Calculated properties

When Cu6Zn6Sn in Immm is calculated with r2SCAN, the states at Fermi level with spin-orbit coupling is 0.22 per eV per atom.